DFT results

At the RPBE on r2SCAN geometries level, Ca diffusion by exchange with a vacancy in tungsten hemicarbide [P3̄1m] (substitutional on the W site, paired with V_W) (remark: the same calculation in r2SCAN missed its lab check) shows an extrinsic diffusion activation energy (fixed vacancy concentration) of 2.92 eV.